Computed values

Compound; Space group; Functional; Remark; Formation energy [eV/atom]
AuInO; Cmme; PBEsol; -; -0.29
Bi₂KO₄Rb; C2; SevenNet-0+D3(BJ) (machine-learned potential); -; -1.48
Al3PAs2; Imm2; LDA; -; -0.51
Ba₂O₉SrZr₃; Pmm2; PBE; -; -3.29
CCu₂Mg₂O; R3m; PBEsol; -; -0.20
HfNbO₄; P4/mmm; PBE; -; -2.82
Ba₂CaO₉Pb₃; P3̄m1; SCAN; doubtful: it includes the strain energy of another functional's geometry; -1.84
Hf₃S₅Se₃Zr; Pm; PET-OMAD-S+D3(BJ) (machine-learned potential); -; -1.56
PbSrZr2O6; P4/mmm; SCAN; doubtful: it includes the strain energy of another functional's geometry; -3.18
Y2GeSiO7; Cm; LDA; doubtful: it includes the strain energy of another functional's geometry; -3.29
LaYIn2O6; P4/mmm; r²SCAN; -; -2.39
GdLaRu₆Sn₄; P6/mmm; MACE-MPA-0 (machine-learned potential); -; -0.15